Formula; Space group; System; Method; Remark; Binding energy Eb (positive values indicate an attractive interaction) [eV]
Cu; Fm-3m; Ag_Cu-C_i pair, separated by 4.04 Å, 1 host atom adjacent to both, 6 Cu around C, 108-site supercell; RPBE on rescaled r2SCAN geometries; not checked against measurements; 0.012